DFT-HSE06 run on Ge4SeS3 [P-1, no. 2], iridium dopant on a germanium site, an ordered alloy, on the 2i site with 2 S + 1 Se neighbours at a mean 2.48 Å, with the pure elements as reservoirs (remark: a hybrid suits this metal reservoir poorly; not checked against measurements) finished: charge-state -3 formation energy (EF at the VB maximum) = 3.90 eV
r2SCAN+rVV10 with HSE06 band edges run on BiSbTe3 [P2/m, no. 10], tin dopant on a bismuth site, an ordered alloy, in the growth that favours it most, with chemical potentials relative to the elements of -0.58 eV for Sn and -0.67 eV for Bi (remark: an unsure finite-size correction; not checked against measurements) finished: charge-state -1 formation energy (EF at the VB maximum) = 0.22 eV, midgap formation energy = -0.08 eV
r2SCAN with HSE06 band edges run on ZrSiO4 [I41/amd], Er on Si's site, in the growth that favours it most, with chemical potentials relative to the elements of -8.2 eV for Er and -7.11 eV for Si (remark: not converged with the cell's size; the guest's 4f shell is frozen; not checked against measurements) finished: charge-state +3 formation energy (EF at the VB maximum) = 2.37 eV, charge-state +2 formation energy (EF at the VB maximum) = 2.77 eV, charge-state -1 formation energy (EF at the VB maximum) = 7.27 eV, midgap formation energy = 4.05 eV
r2SCAN with HSE06 band edges run on Zn7MgSe8 [F-43m, no. 216], yttrium dopant on a magnesium site, an ordered alloy, in the growth that favours it most, with chemical potentials relative to the elements of -2.95 eV for Y and -1.24 eV for Mg (remark: not checked against measurements) finished: charge-state +1 formation energy (EF at the VB maximum) = -0.30 eV, charge-state -1 formation energy (EF at the VB maximum) = 5.30 eV, midgap formation energy = 0.95 eV
r2SCAN+rVV10 with HSE06 band edges run on Al4Sb3As [P-43m, no. 215], phosphorus interstitial, an ordered alloy, in the growth that favours it most, with chemical potentials relative to the elements of -0.98 eV for P (remark: a lower state may be missing; the guest may have taken a host atom's site; not checked against measurements) finished: charge-state +3 formation energy (EF at the VB maximum) = 2.02 eV
DFT-HSE06 run on GaAlSb2 [P-4m2], interstitial Mg, an ordered alloy, with the pure elements as reservoirs (remark: a lower state may be missing; not checked against measurements) finished: charge-state +2 formation energy (EF at the VB maximum) = 0.07 eV
r2SCAN with HSE06 band edges run on cubic lanthanum sesquioxide [Ia-3, no. 206], gold interstitial, in the growth that favours it most, with chemical potentials relative to the elements of 0 eV for Au (remark: a lower state may be missing; the guest may have taken a host atom's site; not checked against measurements) finished: charge-state -1 formation energy (EF at the VB maximum) = 6.38 eV
r2SCAN with HSE06 band edges run on ZnMgO2 [Pmc2_1, no. 26], argon interstitial, an ordered alloy, in the growth that favours it most, with chemical potentials relative to the elements of 0 eV for Ar (remark: a lower state may be missing; the guest may have taken a host atom's site; an unsure finite-size correction; not checked against measurements) finished: charge-state +2 formation energy (EF at the VB maximum) = 2.63 eV
r2SCAN+rVV10 with HSE06 band edges run on diarsenic triselenide [C2/m, no. 12], gold dopant on an arsenic site, on the 4i site with 3 Se neighbours at a mean 2.47 Å, in the growth that favours it most, with chemical potentials relative to the elements of -0.18 eV for Au and -0.31 eV for As (remark: a lower state may be missing; not checked against measurements) finished: charge-state +2 formation energy (EF at the VB maximum) = 0.55 eV, charge-state +1 formation energy (EF at the VB maximum) = 0.93 eV, charge-state 0 formation energy (EF at the VB maximum) = 1.00 eV, charge-state -1 formation energy (EF at the VB maximum) = 1.49 eV, charge-state -2 formation energy (EF at the VB maximum) = 1.73 eV, midgap formation energy = 0.67 eV
DFT-HSE06 run on cubic ceric oxide, boron dopant on a cerium site, with the pure elements as reservoirs (remark: a hybrid suits this metal reservoir poorly; not checked against measurements) finished: charge-state +1 formation energy (EF at the VB maximum) = 6.10 eV
r2SCAN+rVV10 with HSE06 band edges run on ZnMgSe2 [P-4m2, no. 115], vanadium dopant on a zinc site, an ordered alloy, in the growth that favours it most, with chemical potentials relative to the elements of -1.16 eV for V and -0.67 eV for Zn (remark: an unsure finite-size correction; not checked against measurements) finished: charge-state +3 formation energy (EF at the VB maximum) = 0.02 eV
r2SCAN with HSE06 band edges run on Zn4SeS3 [P-43m], Br on Se's site, an ordered alloy, in the growth that favours it most, with chemical potentials relative to the elements of -1.57 eV for Br and -1.7 eV for Se (remark: not checked against measurements) finished: charge-state +1 formation energy (EF at the VB maximum) = -1.32 eV, charge-state -1 formation energy (EF at the VB maximum) = 4.97 eV, midgap formation energy = 0.19 eV